First-principles data

bixbyite In₂O₃, indium-site gold, charge +1, spin 1/2, on the In site with 6 O at a mean 2.18 Å, about Ci symmetry, nucleus: In with 6 O at 2.11 to 2.23 Å, 3.84 Å from the atom with the most spin, mean of 2 alike; DD-PBE0 on HSE06 geometries (remark: this charge is never the stable one); indium-115 quadrupole coupling constant eQV_zz/h -139 MHz; spin density integrated over the atom's Voronoi cell 0.000 electrons
InGaZnO4 [P2/m], W on In's site next to Zn on Ga's site, Ga and Zn ordered in rows, charge 0, spin 1, on the In site with 6 O at a mean 2.19 Å, about Cs symmetry, nucleus: In with 6 O at 2.14 to 2.21 Å, 3.32 Å from the atom with the most spin, mean of 2 alike; PBEsol on HSE06 geometries (remark: sensitive to the k-mesh); indium-115 quadrupole coupling constant eQV_zz/h 151 MHz; spin density integrated over the atom's Voronoi cell 0.031 electrons